Calculated properties

HSE06 ΔSCF on r²SCAN+rVV10 geometries predicts that a Cl atom (in Cl5W; bonded to W, and to Hf of the surface) of reacted WCl6 (split into Cl5W (on Hf and O) and Cl (on Hf)) on hydroxylated (-111) face of monoclinic-phase HfO2 bearing 2.3 terminal and 2.3 bridging OH groups per square nanometer (coverage 0.76 per nm²) (remark: its lab check passed, but had no case like this; other products may be lower) has a BE(Cl 2p3/2) relative to E_vac of the surface prior to adsorption (single-line experimental calibration) of 204.11 eV.